First-principles data

crystal	space group	case	method	remark	result
RuZn₇	Fm3̄m	uniaxially strained by +1% along [001]	r2SCAN	doubtful	elastic strain energy 0.496 meV per atom
cubic perovskite SrFeO₃	Pm3̄m	(001) in-plane biaxial strain of +2%	PET-OMat-S (machine-learned potential)	-	elastic strain energy 7.203 meV per atom; mean biaxial stress (tension positive) 4.658 GPa